Calculated properties

PBE0 gives a vacancy of Al next to a vacancy of O in rhombohedral LaAlO3 (R-3c) (remark: the host may rearrange around v_Al–v_O(+3); the host may rearrange around v_Al–v_O(+2); a level of v_Al–v_O may be missing) a charge-state transition level (3+/2+) referenced to the VBM of 0.85 eV.